Computed values

formula & system & method & remark & result \\
\hline
Si(100)-(2×1), with one NH2 and one H on each dimer, and every NH2 on the same side of the row & reaction N-H* + GaMe3 → N-GaMe2* + CH4 (first ligand exchange), 1.18 nm² cell & rev-vdW-DF2//r²SCAN+rVV10 & r2SCAN+rVV10 missed its lab check on barriers & activation energy from the adsorbed state 1.24 eV; transition state energy E$_{TS}$ referenced to the non-interacting reactants 0.33 eV; ΔE‡_rev (adsorbed products → TS) 1.87 eV; effective activation barrier E$_{eff}$ (maximum height of any state above any preceding state, desorption included) 1.24 eV \\
hydroxylated monoclinic ZrO$_2$($\bar{1}$11) with 4.5 bridging OH/nm² & reaction (O)2Zr(C5H5)(NMe2)* + H2O → (O)2Zr(C5H5)(OH)* + HNMe2 (co-reactant's ligand exchange; following O-H* + ZrCp(NMe2)3 → O-Zr(C5H5)(NMe2)2* + HNMe2 and then O-H* + O-Zr(C5H5)(NMe2)2* → (O)2Zr(C5H5)(NMe2)* + HNMe2; the grafted Zr is bonded to three O of the surface), 1.33 nm² surface cell & HSE06-D3(BJ)//r²SCAN+rVV10 & r2SCAN+rVV10 missed its lab check on barriers & activation energy from the adsorbed state 0.83 eV; relative energy of the transition state (zero = separated reactants) -0.32 eV; ΔE‡_rev (adsorbed products) 1.40 eV; ΔE‡_overall, largest rise from any state to a subsequent one, desorption step included 1.37 eV \\
H-terminated Si(001)-(2×1) apart from the reaction site, with one Ga atom in the nearest equivalent top-layer site not bonded to the reaction site & reaction Si2H6(g) → SiH3* + SiH3* (dissociative adsorption) at the two atoms of one dimer (bare Si and bare Si), no H bonded to Ga, surface unit cell of 2.36 nm² & r²SCAN+rVV10 & this method missed its lab check on barriers & activation energy from the adsorbed state 0.61 eV; relative energy of the transition state (zero = separated reactants) 0.04 eV; E$_a$,rev 2.74 eV; overall barrier height, largest energy difference between any state and a later, higher one 0.61 eV \\
monoclinic HfO$_2$($\bar{1}$11) with hydroxyl coverages of 2.3 OH/nm² (terminal) and 2.3 OH/nm² (bridging) & reaction O-Hf(OMe)3* + H2O → O-Hf(OH)(OMe)2* + MeOH (co-reactant's ligand exchange; following O-H* + Hf(OMe)4 → O-Hf(OMe)3* + MeOH; the grafted Hf is bonded to two O of the surface), 1.31 nm² surface cell & rev-vdW-DF2//r²SCAN+rVV10 & r2SCAN+rVV10 missed its lab check on barriers; the barrier may be largely the molecule's release from another site & activation energy from the adsorbed state 1.03 eV; relative energy of the transition state (zero = separated reactants) -0.14 eV; ΔE‡_rev (adsorbed products) 0.26 eV; ΔE‡_overall, largest rise from any state to a subsequent one, desorption step included 1.31 eV \\
bare TiN(100) & reaction [C4H10O3P]* + Ru(chd)(CO)3 → [C4H10O3P]Ru(chd)(CO)2* + CO (Ru(chd)(CO)3 = tricarbonyl(1,3-cyclohexadiene)ruthenium) at a full inhibitor layer of butylphosphonic acid (bound by BuPO3H2 → PC4H10O3* + ½ H2; 5.6 per nm²), 1.78 nm² cell & rev-vdW-DF2//r²SCAN+rVV10 & not checked against measurements; from a constrained structure, not a true saddle; its electronic state is in doubt & activation barrier from the adsorbed state 8.42 eV \\
Si0.5Ge0.5(100)-(2×1), with one H on each dimer atom & etch step (*Ge)2(*SiH)GeH + HF(g) + H2O(g) → (*Ge)2(*SiH)GeF + H2(g) + H2O(g) (HF replacing H, with H2O as the proton's relay), 1.22 nm² cell & rev-vdW-DF2//r²SCAN+rVV10 & r2SCAN+rVV10 missed its lab check on barriers; one random arrangement of the alloy & activation energy from the adsorbed state 1.29 eV; apparent activation barrier relative to the separated reactants 0.62 eV; barrier for the reverse step, starting from the adsorbed products 1.47 eV; max_(i<j) (E$_j$ − E$_i$) along the reaction path, including desorption 1.29 eV \\
amorphous SiO2 with 4.1 OH per nm² & reaction O-H* + AlEt3 → O-AlEt2* + C2H6 (AlEt3 = triethylaluminium), 1.45 nm² cell & ωB97M-V//r²SCAN+rVV10 & r2SCAN+rVV10 missed its lab check on barriers; one patch of a glass that a learned potential made; the slab has a lower form & activation barrier from the adsorbed state 0.31 eV; ΔE$_{TS}$ (vs. separated reactants) -0.88 eV \\
hydroxylated β-Ga2O3(010), with 5.8 terminal OH and 5.8 bridging OH per nm² & reaction O-H* + SnI4 → O-SnI3* + HI (first ligand exchange), 1.37 nm² cell & HSE06-D3(BJ)//r²SCAN+rVV10 & r2SCAN+rVV10 missed its lab check on barriers; a higher saddle may lie on the way & E$_a$ from an intermediate 1.00 eV; relative energy of the transition state (zero = separated reactants) -0.74 eV; reverse barrier height with respect to an intermediate 0.93 eV; ΔE‡_overall, largest rise from any state to a subsequent one, desorption step included 1.49 eV \\
amorphous Al$_2$O$_3$ with 7.2 OH per 100 Å² of surface & reaction OH* + APTES → C9H22NO3Si* + H2O (APTES = (3-aminopropyl)triethoxysilane), 1.11 nm² supercell & ωB97M-V//r²SCAN+rVV10 & r2SCAN+rVV10 missed its lab check on barriers; a lower path may exist; crowded by its periodic images; one patch of a glass that a learned potential made; the slab has a lower form & activation barrier from the adsorbed state 1.77 eV; ΔE$_{TS}$ (vs. separated reactants) -0.64 eV \\
H-covered 4H-SiC(000-1) & reaction NH3(g) + H* → NH2* + H2(g) (exchange with a surface group; the two bonds swap partners) at a surface C atom, 0.98 nm² cell & r²SCAN+rVV10 & not checked against measurements & activation energy from the adsorbed state 4.50 eV; relative energy of the transition state (zero = separated reactants) 4.37 eV; ΔE‡_rev (adsorbed products) 3.17 eV; ΔE‡_overall, largest rise from any state to a subsequent one, desorption step included 4.50 eV \\
Al(111) with 0.9 F per nm² on its terrace & etch step *AlF + *F → AlF2(g) (the Al is an adatom, and takes F from the terrace), 1.10 nm² cell & r²SCAN+rVV10 & not checked against measurements; the saddle may be that of another motion & activation energy from the initial state 0.04 eV; barrier for the reverse step, starting from the adsorbed products 0.63 eV \\
clean InN (10$\bar{1}$0) & reaction Be (adatom) + In (top layer) → Be (top layer) + In (adatom) (an adatom's exchange into the top layer), 1.61 nm² surface cell & rev-vdW-DF2//r²SCAN+rVV10 & not checked against measurements; a carrier lies partly on the slab's underside & E$_a$ 0.74 eV; E$_a$,rev 2.31 eV \\
6-fold site of α-AlF$_3$(01$\bar{1}$2) & ligand transfer F* + Zn(CH3)2 → CH3* + ZnF(CH3), which hands CH3 to a top Al atom (originally bonded to 6 F), 1.92 nm² surface cell & HSE06-D3(BJ)//r²SCAN+rVV10 & r2SCAN+rVV10 missed its lab check on barriers; a higher saddle may lie on the way; a lower path may exist; the barrier may be largely the molecule's release from another site; the saddle may be that of another motion & activation energy from the adsorbed state 2.13 eV; apparent activation barrier relative to the separated reactants 1.06 eV; barrier for the reverse step, starting from the adsorbed products 0.54 eV; max_(i<j) (E$_j$ − E$_i$) along the reaction path, including desorption 2.13 eV \\
borosilicate glass with a 4:15 molar ratio of boron to silicon (model composition Si$_{30}$B$_8$O$_{72}$) & reaction B-O + HF → B-F + H-O of one molecule with one B-O bond, via the lowest-energy TS located among the bonds studied & rev-vdW-DF2 on r²SCAN+rVV10 geometries & barely checked against measurements; the glass is a bond-switching model; probably about 0.2 eV too low, to judge by coupled cluster on molecules & energy barrier relative to the most stable pre-reaction complex at the bond 0.82 eV \\
amorphous Ta2O5 with 4.7 OH per nm², carrying the product of Mo(CO)6 → Mo(CO)5* + CO & reaction Mo(CO)5* + H2 → Mo(CO)4(H2)* + CO, 1.27 nm² cell & HSE06-D3(BJ)//r²SCAN+rVV10 & not checked against measurements; one patch of a glass that a learned potential made; the adsorbed and transition states count from slightly different forms of the surface; the ligand could probably leave far faster unaided; the reference surface relaxed to a lower form; the saddle may be that of another motion; the slab has a lower form & activation barrier from the adsorbed state 1.00 eV \\
Si(001)-(2×1)-Cl surface with the in-plane lattice strained +1.5% from its unstrained value & reaction Sn (second layer) + Si (top layer) → Sn (top layer) + Si (second layer) (direct exchange between the top two layers; the two bonded atoms swap places directly, with no adatom or vacancy to help), 2.44 nm² surface cell & rev-vdW-DF2//r²SCAN+rVV10 & not checked against measurements & E$_a$ 3.01 eV; E$_a$,rev 2.97 eV \\
clean (110) facet of Mo & reaction C2H5S* + H2 → C2H6S + H* at a full inhibitor layer of diethyl sulfide (bound by Et2S → C2H5S* + C2H5*; 2.6 per nm²), 1.54 nm² supercell & r²SCAN+rVV10 & this method missed its lab check on layers' densities and losses; the reference surface relaxed to a lower form; the saddle may be that of another motion & activation barrier from the adsorbed state 0.52 eV; ΔE$_{TS}$ (vs. separated reactants) 0.47 eV; largest barrier from any local minimum along the path 1.72 eV \\
clean (100) facet of Cu & reaction BuSH → SH* + C4H9* (BuSH = butanethiol), 1.01 nm² supercell & RPBE//r²SCAN+rVV10 & r2SCAN+rVV10 missed its lab check on barriers & activation barrier from the adsorbed state 1.05 eV; ΔE$_{TS}$ (vs. separated reactants) 1.16 eV \\
H-Ge(111) surface with each top Ge atom singly terminated & etch step (*Ge)SiH2F + H2O(g) → *GeH + SiH2F(OH)(g) (H2O breaking the last Si-Ge back bond), 1.25 nm² surface cell & rev-vdW-DF2//r²SCAN+rVV10 & r2SCAN+rVV10 missed its lab check on barriers & activation energy from the adsorbed state 0.97 eV; transition state energy E$_{TS}$ referenced to the free reactants 0.68 eV; ΔE‡_rev (adsorbed products → TS) 1.51 eV; ΔE$_{overall}$ (maximum of later-state minus earlier-state energy, incl. desorption) 0.97 eV \\
otherwise bare GaAs(110) & reaction C2H5* → H* + C2H4(g) (β-hydride elimination; the group's β H atom goes to a surface As atom that is bonded to its site) at two bonded surface atoms (Ga-C2H5 and bare As), 1.35 nm² surface cell & r²SCAN+rVV10 & not checked against measurements & E$_a$ 1.48 eV; ΔE‡_rev (adsorbed products) 0.47 eV; ΔE‡_overall, largest rise from any state to a subsequent one, desorption step included 1.53 eV \\
non-crystalline Si$_3$N$_4$ with 4.3 surface NH$_2$ and 4.3 surface NH per square nanometer & reaction [C11H19O2]* + RuO4 → [C11H19O2]O2RuO2* at a full inhibitor layer of 2,2,6,6-tetramethyl-3,5-heptanedione (enol) (bound by Hthd + NH2* → C11H19O2* + NH3; 1.7 per nm²), 1.16 nm² supercell & rev-vdW-DF2//r²SCAN+rVV10 & not checked against measurements; its edge-sharing tetrahedra may be unusually reactive; its electronic state is in doubt; one patch of a glass that a learned potential made; the slab has a lower form & activation barrier from the adsorbed state 1.15 eV \\
hydroxylated anatase TiO2(001), with 4.7 terminal OH per nm² & reaction O-H* + MoO2Cl2 → O-MoO2Cl* + HCl (first ligand exchange), 1.28 nm² cell & rev-vdW-DF2//r²SCAN+rVV10 & r2SCAN+rVV10 missed its lab check on barriers; a more strongly bound state lies off this path & activation energy from the adsorbed state 0.54 eV; ΔE‡_overall, largest rise from any state to a subsequent one, desorption step included 0.68 eV \\